First-principles data

Calculations on the stack with 2 ML of (110) BCC Mo between bottom and top (110) BCC W (listed bottom to top, strain ≤ 0.4%, close-packed rows parallel) with r²SCAN (remark: an idealized interface) yield a layer spacing where the lower tungsten meets the molybdenum of 2.23 Å and a shortest W–Mo distance across the interface between the lower W and the Mo layer of 2.74 Å. With r²SCAN, we obtain for the C54 TiSi2(001) / fcc Rh(111) junction (listed from the bottom up, matched at 1:3 surface cells, strained by up to 1.3%, close-packed rows parallel, with a the shortest axis and c the longest) (remark: an idealized interface) an interlayer spacing (between the lower TiSi2 and the upper Rh) of 2.00 Å, a d$_{min}$(Si–Rh) across the lower TiSi$_{2}$/upper Rh interface of 2.33 Å and a d$_{min}$(Ti–Rh) across the lower TiSi$_{2}$/upper Rh interface of 2.52 Å.